Calculated properties

We ran transition-state theory on optB88-vdW//r2SCAN+rVV10 (no better than guessing on published processes) on the initial uptake of dicarbonyl(cyclopentadienyl)(ethyl)ruthenium after the inhibitor aniline (100 Pa; a full layer wherever it stays) on bare Ru(0001) vs. a-SiO<sub>2</sub> (4.1 OH/nm²) (precursor pressure at the surface 10 Pa) (remark: r2SCAN+rVV10 missed its lab check on sticking probabilities; first steps on ideal surfaces, not a film's selectivity; one patch of a glass that a learned potential made; the slab has a lower form; this approach missed its lab check on selectivity; uptake on Ru(0001) may be too high; uptake on SiO2 is rough) and found that its log10 of the uptake rate on Ru(0001) over that on SiO2 (150 °C) is 3.1, its log10 of the uptake rate on Ru(0001) over that on SiO2 (250 °C) is 3.5 and its log10 of the uptake rate on Ru(0001) over that on SiO2 (350 °C) is 3.7.